Simulation summary

RuMg2LaBa in P4/mmm, #123 by r2SCAN meta-GGA → average Bader volume per Ba atom 34.2 Å^3, average Bader volume per La atom 29.0 Å^3, average Bader volume per Mg atom 16.5 Å^3, average Bader volume per Ru atom 54.4 Å^3
SnLiCsCl4 in P21/m, #11 by r²SCAN+rVV10 → average Bader volume per Cs atom 37.7 Å^3, average Bader volume per Li atom 3.4 Å^3, average Bader volume per Sn atom 25.0 Å^3, average Bader volume per Cl atom 33.0 Å^3
TiCoIrPt in Pmmm by r2SCAN meta-GGA → average Bader volume per Ti atom 8.6 Å^3, average Bader volume per Co atom 10.8 Å^3, average Bader volume per Ir atom 17.9 Å^3, average Bader volume per Pt atom 17.9 Å^3
AgPt2B in R-3m, #166 by r2SCAN meta-GGA → average Bader volume per Pt atom 17.4 Å^3, average Bader volume per Ag atom 17.3 Å^3, average Bader volume per B atom 5.5 Å^3
In2S3 in Cmc21 by r²SCAN+rVV10 → average Bader volume per In atom 17.0 Å^3, average Bader volume per S atom 28.4 Å^3
Pd3Nd2Ge5 in Ibam, #72 by r2SCAN meta-GGA → average Bader volume per Nd atom 20.1 Å^3, average Bader volume per Pd atom 19.7 Å^3, average Bader volume per Ge atom 18.3 Å^3
C12H14N4O2 in P21/c, #14 by r²SCAN+rVV10 → average Bader volume per C atom 8.7 Å^3, average Bader volume per H atom 5.9 Å^3, average Bader volume per O atom 17.1 Å^3, average Bader volume per N atom 12.9 Å^3
CuFeLa2C in P4/mmm, #123 by r2SCAN meta-GGA → average Bader volume per La atom 23.2 Å^3, average Bader volume per Fe atom 18.4 Å^3, average Bader volume per Cu atom 26.5 Å^3, average Bader volume per C atom 14.2 Å^3
hexagonal BiRb3 in P63/mmc, #194 by r²SCAN+rVV10 → average Bader volume per Rb atom 36.9 Å^3, average Bader volume per Bi atom 85.6 Å^3
HgSrRb2Cl6 in P21/c, #14 by r²SCAN+rVV10 → average Bader volume per Rb atom 28.3 Å^3, average Bader volume per Sr atom 18.3 Å^3, average Bader volume per Hg atom 19.5 Å^3, average Bader volume per Cl atom 34.4 Å^3
Ni4GdAs2 in P42/mnm, #136 by r2SCAN meta-GGA → average Bader volume per Gd atom 15.8 Å^3, average Bader volume per Ni atom 11.9 Å^3, average Bader volume per As atom 17.3 Å^3
Np2Rb3O5F2 in Cmmm, #65 by r²SCAN+U → average Bader volume per Rb atom 24.9 Å^3, average Bader volume per Np atom 15.8 Å^3, average Bader volume per O atom 15.2 Å^3, average Bader volume per F atom 17.6 Å^3
InFeF6 in P-31c, #163 by r²SCAN+U → average Bader volume per Fe atom 7.2 Å^3, average Bader volume per In atom 11.1 Å^3, average Bader volume per F atom 14.4 Å^3
Ga2ZnNb in P4/mmm, #123 by r2SCAN meta-GGA → average Bader volume per Nb atom 15.6 Å^3, average Bader volume per Zn atom 14.1 Å^3, average Bader volume per Ga atom 15.8 Å^3
Ti11MgO20 in Cm, #8 by r²SCAN+U → average Bader volume per Mg atom 4.8 Å^3, average Bader volume per Ti atom 7.8 Å^3, average Bader volume per O atom 14.3 Å^3
C7H5N3O6 in P-1, #2 by r²SCAN+rVV10 → average Bader volume per C atom 9.4 Å^3, average Bader volume per H atom 5.9 Å^3, average Bader volume per O atom 15.6 Å^3, average Bader volume per N atom 6.5 Å^3
Bi3LaCa3 in P213, #198 by r²SCAN+rVV10 → average Bader volume per Ca atom 15.9 Å^3, average Bader volume per La atom 25.6 Å^3, average Bader volume per Bi atom 51.4 Å^3
IrCuLa2O6 in P21/m, #11 by r²SCAN+U → average Bader volume per La atom 17.5 Å^3, average Bader volume per Cu atom 8.6 Å^3, average Bader volume per Ir atom 12.4 Å^3, average Bader volume per O atom 11.5 Å^3
Sc4C2ON in I-4m2, #119 by r2SCAN meta-GGA → average Bader volume per Sc atom 9.0 Å^3, average Bader volume per C atom 16.1 Å^3, average Bader volume per O atom 12.7 Å^3, average Bader volume per N atom 14.4 Å^3
HfSe3 in P21/m, #11 by r²SCAN+rVV10 → average Bader volume per Hf atom 12.9 Å^3, average Bader volume per Se atom 27.2 Å^3
Rh2MgSr2 in P4/mbm, #127 by r2SCAN meta-GGA → average Bader volume per Sr atom 19.6 Å^3, average Bader volume per Mg atom 12.2 Å^3, average Bader volume per Rh atom 34.3 Å^3
AgBS2 in R3c, #161 by r2SCAN meta-GGA → average Bader volume per Ag atom 24.7 Å^3, average Bader volume per B atom 4.2 Å^3, average Bader volume per S atom 28.0 Å^3
PdCa2BaO5 in Immm, #71 by r2SCAN meta-GGA → average Bader volume per Ba atom 23.3 Å^3, average Bader volume per Ca atom 11.8 Å^3, average Bader volume per Pd atom 10.3 Å^3, average Bader volume per O atom 13.6 Å^3
InMnRh2 in P4/mmm, #123 by r2SCAN meta-GGA → average Bader volume per Rh atom 17.9 Å^3, average Bader volume per Mn atom 10.8 Å^3, average Bader volume per In atom 14.6 Å^3
Sn2MnZnO6 in R3, #146 by r²SCAN+U → average Bader volume per Zn atom 9.5 Å^3, average Bader volume per Mn atom 10.3 Å^3, average Bader volume per Sn atom 10.2 Å^3, average Bader volume per O atom 12.9 Å^3
Ga2PdIrTi2 in P-6m2, #187 by r2SCAN meta-GGA → average Bader volume per Ti atom 10.4 Å^3, average Bader volume per Ir atom 22.3 Å^3, average Bader volume per Pd atom 19.5 Å^3, average Bader volume per Ga atom 13.6 Å^3
AuBiO2 in R-3m, #166 by r2SCAN meta-GGA → average Bader volume per Bi atom 18.6 Å^3, average Bader volume per Au atom 28.0 Å^3, average Bader volume per O atom 13.5 Å^3
Ba4NpPu3O12 in R-3 by r²SCAN+U → average Bader volume per Ba atom 24.4 Å^3, average Bader volume per Np atom 16.1 Å^3, average Bader volume per Pu atom 15.8 Å^3, average Bader volume per O atom 15.1 Å^3
HfCu2TeSeS in C2/m, #12 by r2SCAN meta-GGA → average Bader volume per Cu atom 14.2 Å^3, average Bader volume per Hf atom 13.7 Å^3, average Bader volume per Te atom 32.4 Å^3, average Bader volume per Se atom 32.3 Å^3, average Bader volume per S atom 28.3 Å^3
BiCs2Te3 in Cmcm, #63 by r²SCAN+rVV10 → average Bader volume per Cs atom 42.1 Å^3, average Bader volume per Bi atom 31.2 Å^3, average Bader volume per Te atom 52.1 Å^3
Ti3S in I-4, #82 by r2SCAN meta-GGA → average Bader volume per Ti atom 13.5 Å^3, average Bader volume per S atom 19.3 Å^3
CuRb4CsO2Se in P4/mmm, #123 by r²SCAN+rVV10 → average Bader volume per Cs atom 34.2 Å^3, average Bader volume per Rb atom 29.3 Å^3, average Bader volume per Cu atom 30.0 Å^3, average Bader volume per O atom 17.2 Å^3, average Bader volume per Se atom 51.0 Å^3